Simulation summary

formula  space group  functional  ρ × λ (directional average) [10⁻¹⁶ Ω m²]  ab-plane ρ × λ [10⁻¹⁶ Ω m²]  bulk resistivity × MFP, c direction [10⁻¹⁶ Ω m²]  Poisson's ratio (Hill)  aggregate compressional wave velocity VP [km s⁻¹]  isotropic aggregate VS [km s⁻¹]
TaPtCu  P-6m2, #187  DFT (PBEsol)  8.212  10.10  5.975  0.341  4.643  2.278
ScTiIrGa  P4mm, #99  DFT (PBEsol)  13.41  18.62  8.601  0.308  4.877  2.568